Calculated properties

When gaseous Ir(acac)(C4H6) (name: (acetylacetonato)(butadiene)iridium) is calculated with ωB97X-D3(BJ), the zero-point energy is 5.549 eV.
When gaseous GeH2(NCMe)⁻ (doublet, in loosely held pieces, anion of: (acetonitrile)dihydridogermanium) is calculated with ωB97X-D3(BJ), the zero-point energy is 1.550 eV.
When gaseous ScF⁺ (doublet, cation of: scandium monofluoride) is calculated with ωB97X-D3(BJ), the zero-point energy is 0.047 eV and the harmonic wavenumber is 758 cm-1.
We ran ωB97X-D3(BJ) on gaseous B(tBu)Cl2⁻ (doublet, anion of: (tert-butyl)dichloroborane) and found that its zero-point energy is 3.453 eV.